Computed values

the reaction Ru(Me-amd)2(CO)2* → Ru(CH3NC(CH3)NCH2)(Me-amd)(CO)2* + H* on Ru(0001) precovered with 10.1 H per nm² (1.59 nm² cell, Me-amd: N,N'-dimethylacetamidinate) was studied in optB88-vdW//rev-vdW-DF2 (remark: the same calculation in rev-vdW-DF2 missed its lab check on clean surfaces' barriers; a stray imaginary mode, so a lower structure may lie near; the search may have missed a lower arrangement of the layer), where its activation barrier relative to the adsorbed reactant equals 0.72 eV and its transition-state level on the energy profile, with the gas-phase reactant as zero equals -2.85 eV.

N₂H₄* → 2 NH₂* at an Rh(211) surface covered beforehand by 1.7 (EtCp) per square nanometre (slab cell with a surface area of 1.78 nm²) was studied in RPBE//rev-vdW-DF2, where its activation barrier relative to the adsorbed reactant equals 0.18 eV and its reverse activation energy relative to the separately adsorbed products equals 2.45 eV.

CCCH₂CHC(O)O* → CCCH₂CC(O)O* + H* on Ir(100) was studied in RPBE//rev-vdW-DF2, where its activation barrier relative to the adsorbed reactant equals 0.39 eV.